Calculated properties

r²SCAN gives an O atom (bonded to 2 In and 1 Zn; 3.17 Å from the defect) at interstitial H (charge -1; as H on metal; nearest metals Ga at 1.6 Å, Zn at 2.4 Å, Zn at 2.4 Å, Zn at 2.8 Å and In at 3.0 Å) in a-InGaZnO4 at a low density of 5.24 g/cm³ (remark: such values missed their lab check; a learned potential made the glass; usually not the lowest form at this charge) a ¹⁷O quadrupole coupling constant (C_Q) of 4.39 MHz and a quadrupole asymmetry parameter η of 0.62. LAK on r²SCAN geometries predicts that an O atom (bonded to 1 In and 3 Zn; 3.98 Å from the defect) at an O vacancy (charge 0; the missing O was bonded to 2 In and 2 Zn; nearest metals In at 1.4 Å, Zn at 2.1 Å, In at 2.7 Å, Zn at 3.2 Å and Zn at 3.3 Å) in indium zinc oxide (amorphous, 1 In per 3 Zn) (remark: such values missed their lab check; a learned potential made the glass; includes a lasting rearrangement of the glass; the sign means little, as η is near 1) has a ¹⁷O quadrupole coupling constant (C_Q) of -1.44 MHz. HSE06 on r²SCAN geometries predicts that an O atom (bonded to 3 In and 1 Zn; 3.58 Å from the defect) at interstitial H (charge +1; as a hydroxyl; nearest metals Zn at 2.2 Å, Ga at 2.5 Å, In at 2.7 Å, In at 2.7 Å and In at 2.7 Å) in amorphous indium gallium zinc oxide with an atomic ratio of In:Ga:Zn = 5:1:3 (remark: such values missed their lab check; a learned potential made the glass; the structure isn't a minimum in HSE06) has a ¹⁷O quadrupole coupling constant (C_Q) of -2.68 MHz. r²SCAN predicts that an O atom (of a hydroxyl; neighbours In at 2.12 Å (which has 6 O), In at 2.12 Å (5 O), In at 2.38 Å (6 O); H at 0.978 Å; 0.98 Å from the defect) at interstitial H (charge +1; as a hydroxyl; nearest metals In at 2.3 Å, In at 2.6 Å, Zn at 2.6 Å, In at 2.6 Å and In at 2.8 Å) in amorphous indium gallium zinc oxide with an atomic ratio of In:Ga:Zn = 4:1:1 (remark: such values missed their lab check; a learned potential made the glass) has a ¹⁷O quadrupole coupling constant (C_Q) of -4.89 MHz and a quadrupole asymmetry parameter η of 0.45. r²SCAN with semicore states gives an O atom (bonded to 3 In and 1 Ga at 1.91 to 2.34 Å) in indium gallium oxide (amorphous, 1 In per 1 Ga) (defect-free, melt-quenched sample 3) (remark: such values missed their lab check; a learned potential made the glass) a ¹⁷O quadrupole coupling constant (C_Q) of -2.00 MHz. LAK on r²SCAN geometries predicts that an O atom (bonded to 1 In and 3 Zn at 1.92 to 2.20 Å) in amorphous indium gallium zinc oxide with an atomic ratio of In:Ga:Zn = 1:3:2 (defect-free, melt-quenched sample 1) (remark: such values missed their lab check; a learned potential made the glass) has a ¹⁷O quadrupole coupling constant (C_Q) of 2.01 MHz. LAK on r²SCAN geometries predicts that an O atom (of a hydroxyl; neighbours In at 2.11 Å (which has 6 O), In at 2.24 Å (5 O); H at 0.976 Å; 0.98 Å from the defect) at interstitial H (charge -1; as a hydroxyl; nearest metals In at 2.6 Å, In at 2.7 Å, Ga at 2.9 Å, Ga at 3.0 Å and Ga at 3.2 Å) in indium gallium oxide (amorphous, 1 In per 2 Ga) (remark: such values missed their lab check; a learned potential made the glass; metals trap two of the electrons, and in HSE06 such forms are almost never as stable as charge +1; includes a lasting rearrangement of the glass; the sign means little, as η is near 1) has a ¹⁷O quadrupole coupling constant (C_Q) of -5.91 MHz and a quadrupole asymmetry parameter η of 0.99. LAK on r²SCAN geometries predicts that an O atom (bonded to 2 In and 1 Ga at 1.84 to 2.17 Å) in amorphous In-Ga-Zn oxide (In:Ga:Zn = 2:1:1) (defect-free, quenched sample 1) (remark: such values missed their lab check; a learned potential made the glass) has a ¹⁷O quadrupole coupling constant (C_Q) of 5.58 MHz. LAK on r²SCAN geometries gives an O atom (bonded to 1 In, 1 Ga and 1 Zn; to 1 In, 2 Ga and 1 Zn without the defect; 2.94 Å from the defect) at an O vacancy (charge +2; the missing O was bonded to 1 In, 1 Ga and 2 Zn; nearest metals Zn at 2.1 Å, In at 2.5 Å, Ga at 2.6 Å, Zn at 2.7 Å and Zn at 3.5 Å) in amorphous indium gallium zinc oxide with an atomic ratio of In:Ga:Zn = 4:2:3 (remark: such values missed their lab check; a learned potential made the glass; includes a lasting rearrangement of the glass) a ¹⁷O quadrupole coupling constant (C_Q) of 4.59 MHz. LAK on r²SCAN geometries predicts that an O atom (bonded to 2 In and 2 Ga; 3.95 Å from the defect) at interstitial H (charge +1; as a hydroxyl; nearest metals Ga at 2.5 Å, Zn at 2.6 Å, In at 2.7 Å, In at 2.9 Å and In at 3.1 Å) in amorphous indium gallium zinc oxide with an atomic ratio of In:Ga:Zn = 3:1:1 (remark: such values missed their lab check; a learned potential made the glass) has a ¹⁷O quadrupole coupling constant (C_Q) of 3.86 MHz. LAK on r²SCAN geometries predicts that an O atom (bonded to 2 Ga and 1 Zn; 3.81 Å from the defect) at interstitial H (charge -1; as a hydroxyl; nearest metals Ga at 2.6 Å, Zn at 2.7 Å, Ga at 3.1 Å, Ga at 3.2 Å and Ga at 3.3 Å) in gallium zinc oxide (amorphous, 5 Ga per 1 Zn) (remark: such values missed their lab check; a learned potential made the glass; metals trap two of the electrons, and in HSE06 such forms are almost never as stable as charge +1; includes a lasting rearrangement of the glass) has a ¹⁷O quadrupole coupling constant (C_Q) of 5.15 MHz. r²SCAN predicts that an O atom (bonded to 1 In and 2 Ga; 3.50 Å from the defect) at interstitial H (charge -1; as a hydroxyl; nearest metals In at 2.5 Å, In at 2.6 Å, In at 2.6 Å, Ga at 2.9 Å and In at 3.0 Å) in amorphous indium gallium zinc oxide with an atomic ratio of In:Ga:Zn = 1:2:1 (remark: such values missed their lab check; a learned potential made the glass; it may ionize in a larger cell; metals trap two of the electrons, and in HSE06 such forms are almost never as stable as charge +1; includes a lasting rearrangement of the glass) has a ¹⁷O quadrupole coupling constant (C_Q) of 5.83 MHz and a quadrupole asymmetry parameter η of 0.11. r²SCAN gives an O atom (bonded to 1 In, 1 Ga and 1 Zn; 3.58 Å from the defect) at an O vacancy (charge +2; the missing O was bonded to 3 In; nearest metals In at 2.5 Å, In at 2.5 Å, In at 2.5 Å, In at 3.3 Å and Zn at 3.4 Å) in amorphous indium gallium zinc oxide with an atomic ratio of In:Ga:Zn = 2:1:2 (remark: such values missed their lab check; a learned potential made the glass; includes a lasting rearrangement of the glass) a ¹⁷O quadrupole coupling constant (C_Q) of -2.74 MHz and a quadrupole asymmetry parameter η of 0.88. LAK on r²SCAN geometries gives an O atom (bonded to 4 In; 2.79 Å from the defect) at an O vacancy holding one H (charge -1; as H on metal; the missing O was bonded to 2 In and 1 Ga; nearest metals Ga at 2.0 Å, In at 2.7 Å, In at 3.0 Å, In at 3.1 Å and In at 3.4 Å) in amorphous indium gallium zinc oxide with an atomic ratio of In:Ga:Zn = 10:1:1 (remark: such values missed their lab check; a learned potential made the glass; it may ionize in a larger cell; metals trap two of the electrons, and in HSE06 such forms are almost never as stable as charge +1; includes a lasting rearrangement of the glass) a ¹⁷O quadrupole coupling constant (C_Q) of -2.79 MHz. r²SCAN predicts that an O atom (bonded to 2 In and 2 Zn; 3.01 Å from the defect) at an O vacancy (charge +2; the missing O was bonded to 2 In and 2 Zn; nearest metals Zn at 1.7 Å, In at 2.6 Å, Ga at 3.0 Å, Zn at 3.1 Å and Zn at 3.2 Å) in amorphous indium gallium zinc oxide with an atomic ratio of In:Ga:Zn = 1:1:2 (remark: such values missed their lab check; a learned potential made the glass; includes a lasting rearrangement of the glass) has a ¹⁷O quadrupole coupling constant (C_Q) of -1.79 MHz and a quadrupole asymmetry parameter η of 0.81. HSE06 on r²SCAN geometries gives an O atom (bonded to 1 In and 2 Ga; to 2 In and 2 Ga without the defect; 1.44 Å from the defect) at interstitial H (charge +1; as a hydroxyl; nearest metals Ga at 2.5 Å, Ga at 2.5 Å, In at 2.6 Å, Ga at 2.7 Å and In at 3.1 Å) in amorphous indium gallium zinc oxide with an atomic ratio of In:Ga:Zn = 2:2:1 (remark: such values missed their lab check; a learned potential made the glass) a ¹⁷O quadrupole coupling constant (C_Q) of 2.26 MHz. r²SCAN predicts that an O atom (bonded to 3 In and 1 Zn; 2.59 Å from the defect) at an O vacancy holding two H (charge 0; as two H on metals; the missing O was bonded to 4 In; nearest metals In at 2.1 Å, In at 2.2 Å, In at 2.2 Å, In at 2.3 Å and Zn at 3.5 Å) in indium zinc oxide (amorphous, 1 In per 1 Zn) (remark: such values missed their lab check; a learned potential made the glass; the sign means little, as η is near 1) has a ¹⁷O quadrupole coupling constant (C_Q) of -2.99 MHz and a quadrupole asymmetry parameter η of 0.92. LAK on r²SCAN geometries gives an O atom (bonded to 1 In and 3 Zn; to 1 In and 2 Zn without the defect; 2.60 Å from the defect) at an O vacancy holding one H (charge -1; as H on metal; the missing O was bonded to 1 Ga and 2 Zn; nearest metals Ga at 1.5 Å, Zn at 1.7 Å, Zn at 1.8 Å, Zn at 2.7 Å and Ga at 3.3 Å) in amorphous indium gallium zinc oxide with an atomic ratio of In:Ga:Zn = 1:3:6 (remark: such values missed their lab check; a learned potential made the glass; metals trap two of the electrons, and in HSE06 such forms are almost never as stable as charge +1) a ¹⁷O quadrupole coupling constant (C_Q) of 2.18 MHz. HSE06 on r²SCAN geometries predicts that an O atom (bonded to 3 Ga; 2.85 Å from the defect) at an O vacancy (charge 0; the missing O was bonded to 1 Ga and 2 Zn; nearest metals Ga at 1.4 Å, Zn at 1.6 Å, Zn at 2.2 Å, Ga at 3.1 Å and Ga at 3.5 Å) in gallium zinc oxide (amorphous, 1 Ga per 1 Zn) (remark: such values missed their lab check; a learned potential made the glass) has a ¹⁷O quadrupole coupling constant (C_Q) of -2.87 MHz. r²SCAN predicts that an O atom (bonded to 1 In and 3 Zn; 3.79 Å from the defect) at interstitial H (charge -1; as a hydroxyl; nearest metals Zn at 2.4 Å, Zn at 2.5 Å, In at 2.6 Å, In at 2.6 Å and In at 3.1 Å) in amorphous indium gallium zinc oxide with an atomic ratio of In:Ga:Zn = 5:1:6 (remark: such values missed their lab check; a learned potential made the glass; it may ionize in a larger cell; metals trap two of the electrons, and in HSE06 such forms are almost never as stable as charge +1; includes a lasting rearrangement of the glass) has a ¹⁷O quadrupole coupling constant (C_Q) of -1.79 MHz and a quadrupole asymmetry parameter η of 0.89. LAK on r²SCAN geometries gives an O atom (bonded to 3 In and 1 Zn at 1.94 to 2.33 Å) in amorphous indium gallium zinc oxide with an atomic ratio of In:Ga:Zn = 3:1:2 (defect-free, melt-quenched sample 7) (remark: such values missed their lab check; a learned potential made the glass) a ¹⁷O quadrupole coupling constant (C_Q) of -3.21 MHz. r²SCAN gives an O atom (neighbours Zn at 1.95 Å (which has 4 O), Zn at 1.97 Å (4 O), Zn at 1.99 Å (2 O), Zn at 2.01 Å (3 O); 2.48 Å from the defect) at an O vacancy holding one H (charge -1; as H on metal; the missing O was bonded to 1 In and 3 Zn; nearest metals Zn at 1.6 Å, Zn at 1.8 Å, In at 2.0 Å, Zn at 2.1 Å and Zn at 3.5 Å) in amorphous In-Ga-Zn oxide (In:Ga:Zn = 1:1:4) (remark: such values missed their lab check; a learned potential made the glass; it may ionize in a larger cell; metals trap two of the electrons, and in HSE06 such forms are almost never as stable as charge +1) a ¹⁷O quadrupole coupling constant (C_Q) of -2.46 MHz and a quadrupole asymmetry parameter η of 0.57. HSE06 on r²SCAN geometries predicts that an O atom (bonded to 3 In; to 4 In without the defect; 3.30 Å from the defect) at interstitial H (charge +1; as a hydroxyl; nearest metals Zn at 2.5 Å, In at 2.7 Å, In at 2.7 Å, In at 2.7 Å and Zn at 2.9 Å) in amorphous In-Ga-Zn oxide (In:Ga:Zn = 2:1:3) (remark: such values missed their lab check; a learned potential made the glass; includes a lasting rearrangement of the glass) has a ¹⁷O quadrupole coupling constant (C_Q) of 5.40 MHz. r²SCAN with semicore states gives an O atom (bonded to 3 In and 1 Ga at 1.85 to 2.22 Å) in amorphous In-Ga oxide (In:Ga = 3:1) (defect-free, quenched sample 3) (remark: such values missed their lab check; a learned potential made the glass) a ¹⁷O quadrupole coupling constant (C_Q) of 1.89 MHz. HSE06 on r²SCAN geometries predicts that an O atom (bonded to 3 In; to 4 In without the defect; 1.71 Å from the defect) at an O vacancy (charge +2; the missing O was bonded to 3 In; nearest metals In at 2.1 Å, In at 2.1 Å, In at 2.3 Å, In at 3.5 Å and In at 3.6 Å) in amorphous In2O3 (remark: such values missed their lab check; a learned potential made the glass; includes a lasting rearrangement of the glass) has a ¹⁷O quadrupole coupling constant (C_Q) of 5.00 MHz. HSE06 on r²SCAN geometries gives an O atom (bonded to 1 In and 2 Ga; 3.14 Å from the defect) at an O vacancy holding one H (charge +1; as H on metal; the missing O was bonded to 2 In and 1 Ga; nearest metals Ga at 1.9 Å, In at 2.0 Å, In at 2.1 Å, Ga at 3.4 Å and In at 3.6 Å) in indium gallium oxide (amorphous, 2 In per 1 Ga) (remark: such values missed their lab check; a learned potential made the glass) a ¹⁷O quadrupole coupling constant (C_Q) of 5.81 MHz. LAK on r²SCAN geometries predicts that an O atom (bonded to 2 Ga and 1 Zn at 1.87 to 1.99 Å) in amorphous indium gallium zinc oxide with an atomic ratio of In:Ga:Zn = 2:3:1 (defect-free, melt-quenched sample 2) (remark: such values missed their lab check; a learned potential made the glass) has a ¹⁷O quadrupole coupling constant (C_Q) of -2.51 MHz. r²SCAN predicts that an O atom (neighbours Zn at 1.93 Å (which has 4 O), Zn at 2.00 Å (4 O), Zn at 2.17 Å (4 O), In at 2.23 Å (4 O); 2.59 Å from the defect) at interstitial H (charge -1; as H on metal; nearest metals Zn at 1.6 Å, In at 1.9 Å, Zn at 2.7 Å, Zn at 2.8 Å and Zn at 2.8 Å) in indium zinc oxide (amorphous, 1 In per 2 Zn) (remark: such values missed their lab check; a learned potential made the glass; the structure isn't a minimum in HSE06; usually not the lowest form at this charge) has a ¹⁷O quadrupole coupling constant (C_Q) of 1.07 MHz and a quadrupole asymmetry parameter η of 0.50. r²SCAN with semicore states predicts that an O atom (bonded to 3 Ga at 1.86 to 2.16 Å) in am-Ga2O3 (defect-free, melt-quenched sample 4) (remark: such values missed their lab check; a learned potential made the glass) has a ¹⁷O quadrupole coupling constant (C_Q) of 3.41 MHz. r²SCAN predicts that an O atom (bonded to 4 Ga; 2.32 Å from the defect) at interstitial H (charge -1; as a hydroxyl; nearest metals Ga at 2.4 Å, Ga at 2.4 Å, Ga at 2.4 Å, Ga at 2.5 Å and Ga at 2.8 Å) in amorphous In-Ga-Zn oxide (In:Ga:Zn = 1:4:1) (remark: such values missed their lab check; a learned potential made the glass; it may ionize in a larger cell; metals trap two of the electrons, and in HSE06 such forms are almost never as stable as charge +1) has a ¹⁷O quadrupole coupling constant (C_Q) of 3.71 MHz and a quadrupole asymmetry parameter η of 0.40.